{"formula": "gas-phase dissociative electron attachment e⁻ + EtPO3H2 → CH3CH2P(O)OH⁻ + OH", "case": "parent molecule: ethylphosphonic acid", "xc": "CCSD(T)//ωB97X-D3(BJ)", "remark": "not checked against measurements", "thermodynamic threshold energy at 0 K [eV]": 3.28}
{"formula": "pristine Ru(0001)", "case": "reaction [C6H17N2Si]* + RuCp2 → C5H5* + [C6H17N2Si]Ru(C5H5)* (RuCp2 = bis(cyclopentadienyl)ruthenium) at a full inhibitor layer of bis(dimethylamino)dimethylsilane (bound by SiMe2(NMe2)2 → SiC6H17N2* + ½ H2; 1.9 per nm²), 10 Pa gas pressure, 1.57 nm² cell", "xc": "transition-state theory on optB88-vdW//r2SCAN+rVV10", "remark": "not checked against measurements; an unconfirmed saddle; with estimated vibrations", "log10[k(250 °C)/s⁻¹] for the adsorbed precursor state reacting": -9.7}
{"formula": "amorphous indium gallium zinc oxide with an atomic ratio of In:Ga:Zn = 2:2:1", "case": "Ga atom (bonded to 5 O; to 4 O without the defect; 2.38 Å from the defect) at interstitial H (charge -1; as a hydroxyl; nearest metals Ga at 2.4 Å, In at 2.6 Å, In at 2.7 Å, In at 3.2 Å and In at 3.2 Å)", "xc": "r²SCAN", "remark": "not checked against measurements; a learned potential made the glass; metals trap two of the electrons, and in HSE06 such forms are almost never as stable as charge +1; includes a lasting rearrangement of the glass; without the cell's charged background, about 0.2 eV higher per unit of positive charge; with the core hole its sign may differ", "ΔE_B(Ga 1s, initial state) with respect to the pristine-film Ga average [eV]": -0.03, "defect-induced initial-state shift in the Ga 1s binding energy of the same atom [eV]": -0.15}
{"formula": "(La, Al) co-substituted perovskite SrTiO₃ (1 La on Sr sites and 1 Al on Ti sites per 4 formula units)", "case": "minimum-energy configuration among those tried, (001) film, biaxial strain ε_∥ = 0%, SG P1, a_pc ≤ b_pc", "xc": "r2SCAN+rVV10", "remark": "not checked against measurements; for one orientation of the dopants; omits the quantum motion that keeps real SrTiO3 non-polar; includes local shifts around the defects", "site-averaged Ti polar displacement δ_a [Å]": 0.002, "average polar displacement of Ti along b [Å]": 0.008, "mean polar displacement Δ_Ti along c [Å]": 0.006}
{"formula": "one Na atom on suspended single-layer 1H-WS₂ with a vacancy cluster of one W plus its six nearest-neighbour S atoms", "xc": "HSE06+rVV10 on r2SCAN+rVV10 geometries", "remark": "the same calculation in r2SCAN+rVV10 missed its lab check; the empty opening is metastable", "E_b at the lowest-energy site, relative to the free atom (positive = bound) [eV]": 3.21, "ΔE at the most stable site, relative to an adatom on the defect-free sheet [eV]": -2.25}
{"formula": "the reaction CH3OH* → CH2OH* + H* on Rh(111) precovered with 6.0 Cl per nm²", "case": "1.01 nm² cell", "xc": "r2SCAN+rVV10//rev-vdW-DF2", "remark": "not checked against measurements; the slab's lower magnetic state isn't used", "reaction energy relative to isolated adsorbed species, without coadsorbate interactions [eV]": 0.15}
{"formula": "gas-phase reaction Zn(NiPr2)2 → ZnH(NiPr2) + iPrN=CMe2", "xc": "PBE0-D3(BJ)", "remark": "not checked against measurements", "single-step barrier height in enthalpy at 298 K [kJ/mol]": 166.2, "entropy of activation at 298 K and 1 bar (one step) [J/(mol K)]": -8}
{"formula": "boron phosphide", "sg": "#216", "case": "H in an interstitial site at the coherent twin boundary with (111) twin plane, rotation-type twin, total supercell charge +1", "xc": "HSE06 on r2SCAN geometries", "remark": "not checked against measurements", "minimum segregation energy over sites in the planar fault, for the side of the polar fault on which the defect has the lower energy, negative if bound to the fault [eV]": -0.058}